Simulation summary

*NH3 + *O → *NH2 + *OH on Cu(111) / harmonic transition-state theory on optB88-vdW//rev-vdW-DF2 (remark: the same calculation in rev-vdW-DF2 missed its lab check on barriers; a lower minimum lies just before the saddle) / log10 of the forward rate constant in s⁻¹ at 200 °C, per site at unit coverages 8.4 / log10 of the forward rate constant in s⁻¹ at 300 °C, per site at unit coverages 9.2 / log10 of the forward rate constant in s⁻¹ at 400 °C, per site at unit coverages 9.8
amorphous InGaZnO4 generated with a cooling rate of 270 K/ps, H atom (neighbours Zn at 1.74 Å (which has 4 O), In at 2.06 Å (5 O); nearest O at 2.33 and 2.42 Å) with the most spin in its sphere at interstitial H (charge 0; as H on metal; nearest metals Zn at 1.7 Å, In at 2.1 Å, Ga at 2.7 Å, Zn at 2.8 Å and Ga at 3.0 Å) / r2SCAN (remark: a learned potential made the glass; the structure isn't a minimum in HSE06; this form is never the stable one in HSE06) / s-projected atomic spin population (PAW sphere) 0.185 electrons
CF2CO(a) → CF2(a) + CO(a) on the iridium (211) surface / RPBE//rev-vdW-DF2 (remark: not checked against measurements) / reaction energy with each species adsorbed separately -2.33 eV
In at the Σ3 (111)[1-10] symmetric tilt grain boundary of bcc Mo, one solute atom per 0.69 nm² / RPBE (remark: only its sign in r2SCAN was checked against measurements) / ΔW_sep per solute atom (Rice-Wang), as-cleaved solute site, negative for embrittlement -1.19 eV
clean Ru(0001) surface, surface Ru atom (bonded to H and 9 Ru, and to C of the adsorbate; 0.1 Å above the adsorbate-free surface's top heavy atom; one of 2 alike) beside the adsorbed product of the step Ru(EtCp)2 → C14H17Ru* + H* (Ru(EtCp)2 dissociates at a C-H bond of an ethyl's CH3), coverage 0.99 per nm² / RPBE ΔSCF on r²SCAN+rVV10 geometries (remark: its lab check passed, but had no case like this; the product may have lower forms) / EB(Ru 3d5/2) (EF = 0, calibrated to one experimental line) 279.81 eV / ΔBE(Ru 3d5/2) vs. the substrate peak -0.18 eV
clean Si(001)-2×1, calculated in a cell of four dimers, reaction SiHCl3(g) → SiHCl2* + Cl* (dissociative adsorption; the two halves go to the two atoms of one dimer) at whichever two nearby dimer atoms give the lowest path (bare Si and bare Si), 1.18 nm² cell / r²SCAN+rVV10 (remark: not checked against measurements) / ΔE_ads before reaction (negative if bound) -0.40 eV / overall reaction energy, from the separated reactants to the product -2.45 eV
the gas-phase dissociative ionization e⁻ + InMeI → InI⁺ + CH3 + 2 e⁻ / ωB97M-V//ωB97X-D3(BJ) (remark: not checked against measurements) / thermochemical onset at 0 K 9.45 eV
Co(0001) with adsorbed C2H4 / r²SCAN+rVV10//rev-vdW-DF2 (remark: the same calculation in rev-vdW-DF2 missed its lab check) / E_ads (negative if bound) -1.33 eV / formation energy referenced to gas-phase CH4 and H2 1.29 eV
gas-phase reaction Mg(nPr)2 → Mg(nPr) + nPr / a collision-limit estimate on ωB97M(2)//PBE0-D3(BJ) (remark: not checked against measurements) / upper bound on log10(k∞/s⁻¹) at 200 °C -6.6 / upper bound on log10(k∞/s⁻¹) at 300 °C -1.9 / upper bound on log10(k∞/s⁻¹) at 400 °C 1.4
TiSi2(001) (Strukturbericht C54, clean surface), F atom (bonded to C; one of 2 alike) of intact adsorbed CHF3, coverage 0.64 per nm² / RPBE ΔSCF on r²SCAN+rVV10 geometries (remark: not checked against measurements; the thin slab distorts; the surface is metastable, as it has a lower form) / F 1s XPS chemical shift referenced to F bonded to C in the free CHF3 molecule after addition of the adsorbate-free surface's work function -1.36 eV
amorphous ternary oxide containing gallium and zinc in a mole ratio of 5 to 1, Ga atom (bonded to 5 O at 1.84 to 2.14 Å), defect-free, quenched sample 1 / r²SCAN with semicore states (remark: such values missed their lab check; a learned potential made the glass; the sign means little, as η is near 1) / ⁷¹Ga NMR quadrupolar coupling parameter C_Q -16.2 MHz
lone Hf atom on free-standing graphene with a triangular tetravacancy (central C and its three neighbours missing) singly H-terminated at its 6 rim sites / RPBE on r²SCAN+rVV10 geometries (remark: the same calculation in r2SCAN+rVV10 missed its lab check) / penetration transition-state energy vs. free atom -2.17 eV / energy relative to an adatom on the pristine sheet at the transition state for passing through -1.28 eV
wurtzite GaN, K(Ga) center, net spin 0 μB at charge +2 and 1 μB at charge +1 / DD-r²SCAN (remark: the spin is unsure; may be a broken-symmetry spin state) / configuration coordinate displacement ΔQ for the +2/+1 transition 2.34 amu^½ Å / peak atomic displacement for the +2/+1 charge-state pair 0.19 angstrom
aqueous Si(OH)3-OSiH3 + OH⁻ reaction (Si–O cleavage, SiO2 cluster model), 4 further explicit waters, etchant at 1 mol/L, associative path / ωB97M-V/C-PCM//B3LYP-D4 (remark: this method missed its lab check) / reactant-complex free energy at 25 °C, referenced to the free reactants -20.6 kJ/mol / Gibbs energy of activation for TS1 measured from the separated reactants (Si-O formation and H transfer, 25 °C) 37.6 kJ/mol / Gibbs energy of the addition intermediate at 25 °C measured from the isolated reactants 2.5 kJ/mol / Gibbs free energy of TS2 (Si–O bond cleavage) relative to the separated reactants at 25 °C 28.8 kJ/mol / G(product complex) − G(separated reactants) at 25 °C -20.1 kJ/mol
substrate-free ZrO2 film with a thickness of 6 cation layers, cut parallel to the (100) plane of the polar Pca21 crystal, polar axis c, with 2 NH3 taken up on each face per 26 Å² cell / one-shot HSE06 on r²SCAN+rVV10 orbitals and geometries (remark: not checked against measurements; sensitive to the arrangement of H; the k-mesh can miss a band edge) / E_vac − E_VBM averaged over both surfaces 5.21 eV
amorphous ternary oxide containing indium and gallium in a mole ratio of 3 to 1, O atom (of a hydroxyl; neighbours In at 2.14 Å (which has 6 O), In at 2.31 Å (6 O); H at 0.968 Å; 0.97 Å from the defect) at interstitial H (charge -1; as a hydroxyl; nearest metals In at 2.6 Å, Ga at 2.8 Å, Ga at 2.8 Å, In at 2.9 Å and Ga at 3.0 Å) / LAK ΔSCF on r²SCAN geometries (remark: a learned potential made the glass; it may ionize in a larger cell; metals trap two of the electrons, and in HSE06 such forms are almost never as stable as charge +1; without the cell's charged background, about 0.2 eV higher per unit of positive charge) / O 1s BE shift vs. mean O BE of the defect-free film 1.22 eV
gas-phase dissociative ionization e⁻ + ZnEt2(py) → ZnEt2 + pyridine⁺ + 2 e⁻, py: pyridine / PBE0-D3(BJ)//ωB97X-D3(BJ) (remark: not checked against measurements) / thermochemical onset at 0 K 9.35 eV
Lu-doped wurtzite GaN with Lu on 8.33% of cation sites, (0001) film at -1% biaxial strain, one quasi-random Ga44Lu4N48 cell, single domain / LDA (remark: not checked against measurements) / elastic stiffness constant C11 346 GPa / elastic stiffness constant C12 152 GPa / elastic stiffness constant C13 118 GPa / elastic stiffness constant C33 367 GPa / elastic stiffness constant C44 84 GPa
gas-phase dissociative electron attachment e⁻ + SiMe2(CF3) → SiMe(CF3)⁻ + CH3 / r²SCAN-D4//ωB97X-D3(BJ) (remark: not checked against measurements) / thermochemical onset at 0 K 1.25 eV
gaseous bis(tert-butyl)tellurium (Te(tBu)2), Te atom (bonded to 2 C), isolated molecule / HSE06 ΔSCF on r²SCAN+rVV10 geometries (remark: its lab check passed, but lacked some of these elements) / core-level Te 3d5/2 binding-energy shift (relative to Te bonded to 2 C in gaseous TeEt2) -0.56 eV
Si2N2O (amorphous, surface groups per nm²: 1.7 NH2, 3.4 OH, 3.4 NH), etch step (*NH)2(*O)SiF + HF(g) + HF(g) → (*NH)(*O)SiF2 + *NH2 + HF(g) (HF breaking the Si-N back bond, with a second HF as the proton's relay), at the Si that starts bonded to F at 1.59, O at 1.64, N at 1.69 and N at 1.71 Å, whose 1.71 Å bond breaks, 1.18 nm² cell / r²SCAN+rVV10 (remark: one patch of a glass that a learned potential made; one site of one small amorphous model; the saddle covers only a later part of the step; the saddle covers only part of the step; the surface is metastable, as it has a lower form) / Si-F distance at the transition state (a bond that the reaction forms) 2.17 Å / F-H distance at the transition state (a bond that the reaction forms) 1.09 Å / N-H distance at the transition state (a bond that the reaction forms) 1.03 Å / F-H distance at the transition state (a bond that the reaction breaks, shorter of two) 1.20 Å / F-H distance at the transition state (a bond that the reaction breaks, longer of two) 2.52 Å / silicon–nitrogen separation in the transition state for the bond that breaks 1.84 angstrom
Mn at the Σ7 (321)[-111] symmetric tilt grain boundary in fcc Rh, substituting for Rh, 1.23 solute atoms per nm² / r²SCAN + Landauer transport (remark: this method missed its lab check on pure metals' clean boundaries; what a magnetic solute adds depends strongly on the functional; may not be converged) / excess specific resistance relative to the clean boundary 0.038 fΩ m² / specific resistance (resistance × area) 0.541 fΩ m² / 1 − T̄ (T̄ = mean electron transmission probability) 55.6 % / areal Landauer conductance 1.027 ×10¹⁵ S/m²
rhombohedral MoS2, Si(S) center, on the 3a site with 3 Mo neighbours at a mean 2.40 Å / DD-RSH-CAM (remark: a lower state may be missing) / charge-state transition level (0/-) referenced to the VBM 0.36 eV / charge-state transition level (0/-) under the CBM 1.02 eV / charge-state transition level (-/2-) referenced to the VBM 1.00 eV / charge-state transition level (-/2-) under the CBM 0.38 eV
oxidative attack of aqueous ClO⁻ on the Ge–Si bond of the GeH2(SiH3)–SiH3 cluster model of SiGe, 3 further explicit waters, etchant at 1 mol/L, one-step oxidation / r²SCAN-D4/SMD//B3LYP-D4 (remark: this method missed its lab check; ωB97M-V's barriers for Ge and SiGe are far above those from measured etch rates) / Gibbs free energy barrier at 25 °C (largest rise from the reactants or any preceding minimum) 31.3 kJ/mol / log10 of the Eyring rate constant per bond (s⁻¹) at 25 °C and 1 M etchant 7.3
wurtzite ZnO (P6_3mc, #186), Bi(Zn) center, charge +1, no free-carrier scattering, 1e20 defects/cm³ / PBEsol (partly with r²SCAN force constants) + T-matrix and Boltzmann transport (remark: the same calculation in r2SCAN missed its lab check on dopants that give free carriers) / mean phonon-defect scattering rate at 1.5 THz (mass perturbation only) 16 ns⁻¹ / mean phonon-defect scattering rate at 2 THz (mass perturbation only) 120 ns⁻¹ / mean phonon-defect scattering rate at 3 THz (mass perturbation only) 28 ns⁻¹ / mean phonon-defect scattering rate at 4 THz (mass perturbation only) 24 ns⁻¹
the gas-phase reaction AlMe2(NEtMe) → AlMe2(NHMe) + C2H4 / CCSD(T)//ωB97M-V (remark: not checked against measurements) / single-step barrier height in enthalpy at 298 K 296.2 kJ/mol
a-SiO2 (4.1 Si-CH3/nm²), F atom (bonded to Si of the surface) of reacted hexafluorobutadiene (split into C5H3F5 (with CH3 from the slab, with no bond to the surface) and F (on Si)), coverage 0.69 per nm² / HSE06 ΔSCF on r²SCAN+rVV10 geometries (remark: not checked against measurements; one small patch, and a learned potential made the glass; other products may be lower) / shift in fluorine 1s binding energy from that of fluorine bonded to carbon at a distance of 1.35 Å in C4F6 vapour -1.46 eV
F on Se's site beside a vacancy of Se across the layer in free-standing monolayer 2H-WSe2 / HSE06 (remark: a lower bound, as the guest's own compounds aren't counted; not checked against measurements) / neutral defect formation energy (W-rich, F from F2 gas) 0.54 eV / neutral defect formation energy (Se-rich, F from F2 gas) 2.48 eV
C-N bond scission in adsorbed CN to give C* + N* on Al/Sc-terminated Al3Sc(111) / optB88-vdW//rev-vdW-DF2 (remark: the same calculation in rev-vdW-DF2 missed its lab check; the surface itself rearranges) / activation barrier relative to the adsorbed reactant 0.71 eV
a-Si3N4 slab terminated by NH2 (4.3 nm⁻²) and NH (4.3 nm⁻²), reaction EtOH → OEt* + H* (by O-H scission, opening one of the surface's Si-N bonds; EtOH = ethanol), 1.16 nm² cell, gas at 10 Pa / transition-state theory on HSE06-D3(BJ)//r²SCAN+rVV10 (remark: r2SCAN+rVV10 missed its lab check on sticking probabilities; its edge-sharing tetrahedra may be unusually reactive; one patch of a glass that a learned potential made; the slab has a lower form) / Arrhenius Ea of the reaction from the adsorbed state at 250 °C 1.33 eV / log10 k_fwd (k_fwd in s⁻¹, adsorbed reactant) at 250 °C -1.0 / log10 kr (reverse reaction, kr in s⁻¹) at 250 °C -1.1 / log10(r_fwd / s⁻¹) per site at 250 °C, reverse reaction neglected -5.6
first transition state in the aqueous cleavage of the Si-O bond of Si(OSiH3)2(OH)-OSiH3 (a cluster model of SiO2) by water (helped by NH4⁺), 3 further explicit waters, etchant at 1 mol/L, associative path; at this point: Si-O forms and 2 H transfers / B3LYP-D4/C-PCM / internuclear distance of the scissile Si–O bond to the leaving group 1.673 angstrom / imaginary-mode frequency νi (magnitude) 449 cm⁻¹ / length of the forming Si–O bond 1.820 angstrom / angle between the forming bond and the leaving-group bond 86 °
gas-phase dissociation Bi(vinyl)2 → Bi(vinyl) + C2H3 / r²SCAN-D4//ωB97X-D3(BJ) (remark: not checked against measurements) / bond dissociation energy (BDE) at 0 K 2.04 eV